Simulation summary

Within rev-vdW-DF2, the band of the Si-O stretch of OH bonded to Si (mixed with the bend of OH bonded to Si; motion of the slab's own bonds; 6 modes per cell) at the reacting site before the step O-H* + Mo(NtBu)2(NMe2)2 → O-Mo(NtBu)2(NMe2)* + HNMe2 on low-cristobalite SiO$_2$(101) (single-silanol coverage: 4.9 nm⁻²) (1.6 nm² surface cell) (remark: such values missed their lab check in r2SCAN+rVV10) is found to have a harmonic vibrational frequency (intensity-weighted average) of 894 cm⁻¹.
the reaction Ir(MeCp)(chd)* → Ir(cyclo[C(CH2)CHCHCHCH])(chd)* + H* on Ir(111) precovered with 5.6 CO per nm² (1.61 nm² cell, chd: 1,3-cyclohexadiene) was studied in rev-vdW-DF2 (remark: this method missed its lab check on clean surfaces' barriers; it binds differently on the clean surface), where its ΔE$_{TS}$ relative to the clean surface (gas-phase reference for both) equals 0.25 eV.
An ordered monolayer of the thiol C12H10S (R-SH → RS* + ½ H2, R = biphenyl-4-yl) on bare (111)-oriented aluminum surface (surface density 4.84 molecules per nm², 2 in each cell) was studied in rev-vdW-DF2 (remark: this kind of calculation missed its lab check), where its monolayer thickness (top atom of the uncoated surface to top atom of the molecules, excluding H) equals 10.2 Å.
Within r2SCAN+rVV10, the removal of one surface atom as Co(g) on initially bare CoSi2(111), ending in a Si-Co-Si trilayer, after adsorbing 16.4 Cl per nm² (1.10 nm² cell) (remark: not checked against measurements; a rebuilt layer, which a real surface needn't reach; an upper bound; r2SCAN+rVV10's magnetism here may be an artefact) is found to have a removal energy at the easiest site found, with any ligands taken from the surface of 5.56 eV.
The P self-interstitial in GaP (μ$_{tot}$(q = 0) = 1 μB, μ$_{tot}$(q = -1) = 0 μB) was studied in HISS (remark: other motions may carry the capture; such barriers missed their lab check, and real ones can be far lower), where its E$_b$ (Marcus), electron capture, q = 0 equals 0.34 eV.
an added chlorine atom in amorphous Al$_{60}$Ti$_{40}$ (in one cell, at the highest saddle of the easiest endless path, with nearby atoms Ti 2.26, Al 2.29, Ti 2.33, Ti 2.34 Å away, without zero-point energy) was studied in DFT-r2SCAN (remark: not checked against measurements; for H in metallic glasses such barriers are mostly above the measured ones; a learned potential made the glass), where its energy barrier to permeation per permeating atom measured from gas-phase Cl$_2$ equals 1.27 eV.
gaseous CrF5 (name: chromium pentafluoride) was studied in G0W0@ωB97X-D3(BJ)//ωB97X-D3(BJ) (remark: not checked against measurements), where its BE of occupied level 7 (levels counted from the highest, degeneracies grouped) equals 17.1 eV, its BE of occupied level 8 (levels counted from the highest, degeneracies grouped) equals 17.7 eV, its BE of occupied level 9 (levels counted from the highest, degeneracies grouped) equals 18.4 eV, its BE of occupied level 10 (levels counted from the highest, degeneracies grouped) equals 18.4 eV, its BE of occupied level 11 (levels counted from the highest, degeneracies grouped) equals 18.7 eV and its BE of occupied level 12 (levels counted from the highest, degeneracies grouped) equals 18.9 eV.
In on Ti's site in RuTi (space group Pm-3m) (rich limits set by the pure elements or spontaneous vacancies, ignoring other compounds) was studied in DFT-r2SCAN (remark: not checked against measurements), where its heat of solution of bulk indium at the Ru-rich limit equals -0.42 eV and its heat of solution of bulk indium at the Ti-rich limit equals 1.27 eV.
Within ωB97X-D3(BJ), the gas-phase reaction HfCl4 + SiH3NHSiH3 → Hf(N(SiH3)2)Cl3 + HCl (second reactant: a molecular model of an imide bridge; surface modeled: silicon nitride) is found to have a Δ$_r$S(298 K, 1 bar) of -21.4 J/(mol K).
A complex of a Sc substitutional on Al and a B substitutional on Al in AlN (charge state 0, C1 symmetry) was studied in DFT-r2SCAN, where its mean separation of the defect's boron atom from 3 neighbouring nitrogen atoms equals 1.655 Å and its total spin moment m$_{spin}$ equals 0 Bohr magnetons.
a single Mn adatom on monolayer h-BN under 1.5% of biaxial tension was studied in HSE06//r2SCAN+rVV10 (remark: the same calculation in r2SCAN+rVV10 missed its lab check on barriers; a barrier under about 0.01 eV isn't resolved), where its lowest hopping diffusion barrier equals 0.002 eV.
An O atom (neighbours Ga at 1.88 Å (which has 4 O), In at 2.13 Å (5 O), In at 2.23 Å (5 O), In at 2.53 Å (6 O); 1.82 Å from the defect) at an O vacancy (charge +2; the missing O was bonded to 1 In and 2 Ga; nearest metals Ga at 2.1 Å, Ga at 2.2 Å, In at 2.3 Å, Ga at 3.2 Å and In at 3.5 Å) in amorphous In-Ga mixed oxide with a molar In-to-Ga ratio of 2:1 (1 eV broadening, energies calibrated against the measured ZnO peak) was studied in r2SCAN with a full core hole (remark: not checked against measurements; a learned potential made the glass), where its O K-edge absorption intensity at the top of peak 1 of 2 (as a cross section) equals 1.60 Mb and its O K-edge XAS intensity at the top of peak 2 of 2 (as a cross section) equals 0.70 Mb.
Within r2SCAN on HSE06 geometries, a complex of a Ga substitutional on Al and a C substitutional on Al in alpha-Al$_2$O$_3$ (charge +2, spin 1/2, about C1 symmetry, nucleus: Al with 6 O at 1.83 to 1.97 Å, 1.86 Å from the atom with the most spin) (remark: the isotropic part lacks core polarization) is found to have a ²⁷Al Fermi contact coupling A$_{iso}$ of -24.0 MHz and a ²⁷Al dipolar hyperfine coupling b (A$_∥$ = a$_{iso}$ + 2b) of 0.92 MHz.
Within ωB97M-V//ωB97X-D3(BJ), the gas-phase dissociation ZrH(iPr)3⁻ (rearranged) → Zr(iPr)3 + H⁻ (remark: not checked against measurements) is found to have an energy change on dissociation at 0 K of 2.81 eV.
Within DD-RSH-CAM, Ni on Ga's site in GaAl3P4 (space group P-43m) (an ordered alloy) (remark: this method missed its lab check) is found to have a maximum stable charge state, q$_{max}$ of 0.00 e and a lower end of the stable charge-state range of -1 e.
An O atom (bonded to 2 Ga and 1 Zn; to 2 Ga and 2 Zn without the defect; 2.44 Å from the defect) at an O vacancy with one H 3.7 Å away (charge -1; as H on metal; the missing O was bonded to 1 In, 1 Ga and 2 Zn; the metals nearest to the vacant site are Zn at 1.6 Å, In at 2.0 Å, In at 2.2 Å, Zn at 2.3 Å and Ga at 3.0 Å) in amorphous InGaZnO_x (In/Ga/Zn molar ratio 4/2/3) was studied in HSE06 on r2SCAN geometries (remark: such values missed their lab check; a learned potential made the glass; it may ionize in a larger cell; metals trap two of the electrons, and in HSE06 such forms are almost never as stable as charge +1), where its ¹⁷O C_Q equals 4.94 MHz.